Simulation summary

NiSi(010) (clean surface, Pnma indexing, b = shortest axis), Cl atom (bonded to Si of the surface) of reacted SiMe3Cl (split into C3H9Si (on Si) and Cl (on Si)), coverage 0.89 per nm² by r2SCAN+rVV10 (remark: the thin slab distorts; the surface is metastable, as it has a lower form; other products may be lower) → adsorbate–surface Cl–Si bond length 2.11 Å, height along the surface normal, measured from the adsorbate-free slab's topmost heavy atom 2.0 Å
aqueous cleavage of the Al-O bond of Al(OH)2(H2O)-OSi(OH)3 (a cluster model of a silicate of Al) by HO2⁻ (keeping its O-O bond), 3 further explicit waters, etchant at 1 mol/L, a path on which the metal first binds the new group by LC-ωPBE-D3(BJ)/SMD//B3LYP-D4 (remark: this method missed its lab check; includes the metal's uptake of water; the metal may hold too few waters; forms with a further bridge, which can be much lower, were left out) → Gibbs energy ΔG of the post-reactive complex relative to the reactants at infinite separation (25 °C) -35.8 kJ mol⁻¹
bare amorphous HfO2, reaction MoCl5 → MoCl4* + Cl* at a full inhibitor layer of aniline (bound by aniline → C6H6N* + H*; 1.7 per nm²), less one molecule per cell,, 1.19 nm² cell by HSE06-D3(BJ)//r2SCAN+rVV10 (remark: not checked against measurements; one patch of a glass that a learned potential made; the reference layer relaxed to a lower form) → E_TS relative to the separated reactants -3.15 eV, activation barrier from the adsorbed state 0.57 eV, ΔE, separated reactants → adsorbed products -3.57 eV
gaseous CoO(OH), name: hydroxooxocobalt by B2GP-PLYP-D3(BJ)//ωB97X-D3(BJ) (remark: the triplet is spin-contaminated, so the true gap may differ much) → ΔE(quintet → triplet) excluding zero-point energy 0.92 eV
calcium silicide CaSi2 (R-3m), Ca-Si divacancy by DFT (r2SCAN) (remark: not checked against measurements; uses lower magnetic states in which it wasn't relaxed) → binding energy of the complex (Si vacancy and Ca vacancy, positive = bound) -0.20 eV
tetragonal (P42/nmc) HfO2 co-doped with Al on 6.25% and Si on 3.12% of the cation sites, with compensating vacancies on 1.56% of the O sites, stress-free, one quasi-random Hf29Al2SiO63 cell by DFT (PBEsol) (remark: not checked against measurements; the tetragonal cell is distorted, and is tetragonal only on average) → pseudocubic short-axis length 5.023 Å, intermediate pseudo-cubic cell parameter 5.046 Å, long-axis lattice parameter of the pseudocubic cell 5.171 Å
reaction IrCp(CO)2(g) + 2 H2O(g) → Ir(s) + 3/4 CpH(g) + 3/4 CO2(g) + 5/2 CO(g) + 9/4 H2(g) by ωB97M-V with measured sublimation enthalpies (remark: this method missed its lab check) → enthalpy of reaction at 298 K 1.81 eV
amorphous phase of In-Ga-Zn-O with 1:4:1 cation stoichiometry, Ga atom (bonded to 4 O; 3.82 Å from the defect) at interstitial H (charge -1; as a hydroxyl; nearest metals Ga at 2.4 Å, Zn at 2.5 Å, Zn at 2.5 Å, Ga at 2.8 Å and In at 3.0 Å) by HSE06 on r2SCAN geometries (remark: such values missed their lab check; a learned potential made the glass; it may ionize in a larger cell; metals trap two of the electrons, and in HSE06 such forms are almost never as stable as charge +1) → ⁷¹Ga C_Q -18.2 MHz
melt-quenched amorphous InGaZnO4 (quench rate 270 K/ps), O atom (bonded to 1 In, 2 Ga and 1 Zn; 3.94 Å from the defect) at interstitial H (charge -1; as a hydroxyl; nearest metals Zn at 2.6 Å, In at 2.6 Å, In at 2.7 Å, Ga at 3.0 Å and In at 3.4 Å) by DFT (r2SCAN) (remark: such values missed their lab check; a learned potential made the glass; metals trap two of the electrons, and in HSE06 such forms are almost never as stable as charge +1) → C_Q (e²qQ/h) of ¹⁷O 3.38 MHz, asymmetry parameter η of the electric field gradient tensor 0.74
Mg/Ta co-doped zinc-blende AlN (4.17% Mg and 2.08% Ta, as fractions of cation sites), stress-free, one quasi-random Al45Mg2TaN48 cell by DFT (r2SCAN) (remark: the same calculation in HSE06 missed its lab check) → computed band gap (counting any defect levels) 2.6 eV
niobium boride Nb5B6 (Cmmm), r2SCAN structure, axes a < c < b by r2SCAN + spin-orbit coupling + Boltzmann transport with a constant relaxation time (remark: the same calculation in r2SCAN missed its lab check on Hall coefficients for a constant mean free path) → 295 K ordinary Hall coeff. (low field, B along a, − for electrons, + for holes) -6.35 ×10⁻¹⁰ m³/C, ordinary R_H (B ∥ b, B → 0, 295 K) -2.41 ×10⁻¹⁰ m³/C, low-field ordinary Hall coefficient R_H at 295 K for B ∥ c -1.08 ×10⁻¹⁰ m³/C, ordinary R_H at 295 K (low-field limit, directional average, negative if electron-like) -3.28 ×10⁻¹⁰ m³/C
amorphous Al2O3 with 7.2 OH/nm², reaction O-[C4H12NSi]* + AlMe3 → O-AlMe2* + [C4H12NSi]Me (AlMe3 = trimethylaluminium) at a full inhibitor layer of bis(dimethylamino)dimethylsilane (bound by SiMe2(NMe2)2 + H* → SiC4H12N* + C2H7N; 1.8 per nm²), less one molecule per cell,, 1.11 nm² cell, gas at 10 Pa by transition-state theory on HSE06-D3(BJ)//r2SCAN+rVV10 (remark: not checked against measurements; from a constrained structure, not a true saddle; one patch of a glass that a learned potential made; other bonds change too; the slab has a lower form; with estimated vibrations) → log10[k(250 °C)/s⁻¹] for the adsorbed precursor state reacting -0.5
rutile SnO2, Va_Sn–F_O complex, charge -2, spin 1/2, about C1 symmetry, nucleus: Sn with 6 O at 2.03 to 2.07 Å, 3.95 Å from the atom with the most spin by PBEsol on HSE06 geometries → local spin population from Voronoi analysis 0.000 electrons
amorphous ternary oxide containing indium and zinc in a mole ratio of 1 to 1, O atom (neighbours In at 2.08 Å (which has 5 O), In at 2.11 Å (5 O), In at 2.28 Å (6 O), In at 2.49 Å (6 O)), defect-free, quenched sample 1, 1 eV broadening, energy scale calibrated to ZnO's measured peak by r2SCAN with half a core hole (remark: such values missed their lab check; a learned potential made the glass) → X-ray absorption onset E_onset at the O K edge (0.25 Mb criterion) 531.01 eV, O K-edge XAS centroid (528–548 eV) 538.21 eV, location of the 1st of 3 maxima in the O K-edge absorption cross-section 532.8 eV, energy of the 2nd of 3 peaks in the O K-edge XANES 537.7 eV, O K-edge XANES peak position (peak 3 of 3) 539.7 eV
otherwise H-passivated Si(001)-2×1 surface, reaction SiH2CH3* + H* → SiH2* + CH4(g) (elimination from an adsorbed fragment; the group's CH3 leaves with the other site's H) at neighbouring atoms of two dimers in one row (Ge-SiH2CH3 and Ge-H), 2.36 nm² cell by ωB97M-V//r2SCAN+rVV10 (remark: not checked against measurements; the path's product lies well above the lowest) → energy barrier of the reverse surface reaction, from adsorbed products 0.62 eV
CH3N(CH)CHCHN(CH2)CH2(ads) → CH3N(C)CHCHN(CH2)CH2(ads) + H(ads) on Ni-terminated δ-Ni2Si(100) (axes b < a < c) by r2SCAN+rVV10//rev-vdW-DF2 (remark: not checked against measurements) → energy change of the surface reaction, each species adsorbed on its own 0.39 eV